First-principles data

According to rev-vdW-DF2//r²SCAN+rVV10, the reaction O-H* + Ti(OMe)4 → O-Ti(OMe)3* + MeOH (first ligand exchange) on α-cristobalite SiO2(101) surface with 4.9 single silanol groups/nm² (in-plane supercell area of 1.63 nm²) (remark: not checked against measurements) has an adsorption energy before reaction (negative if bound) of -0.92 eV, a reaction energy (from the separated reactants to the separated products) of -0.62 eV, a reaction energy (from the separated reactants to the separated products, at the best site found) of -0.77 eV, a reaction energy (from the separated reactants to the adsorbed products, before desorption) of -1.39 eV and a desorption energy of the gaseous product of 0.77 eV.
According to RPBE//r²SCAN+rVV10, the etch step (*Si)3Si(CH3) + HF(g) → (*Si)2SiF(CH3) + *SiH (HF breaking the Si-Si back bond) on H-terminated Si(111) (one H per surface Si atom) (simulation cell of 1.15 nm²) (remark: not checked against measurements) has an adsorption energy before reaction (negative if bound) of -0.02 eV and a reaction energy (from the separated reactants to the product) of 0.33 eV.